{"formula": "Q³ α-cristobalite SiO2(101) surface (4.9 SiOH nm⁻²)", "case": "band of the Si-O stretch of OH bonded to Si (mixed with the motion of the slab's own bonds; the higher in wavenumber of 2 such; one mode per cell) at the reacting site after the step Ge-O-H* + HfCl4 → Ge-O-HfCl3* + HCl (earlier: GeCl4 binds at O-H and loses Cl as HCl, then H2O replaces the grafted group's Cl with OH, releasing HCl (three times)), slab model with a cell area of 1.6 nm²", "xc": "PBEsol", "remark": "not checked against measurements; the product may have lower forms; rough, from few k-points", "in-plane IR intensity per cell (x + y) [km/mol]": 160}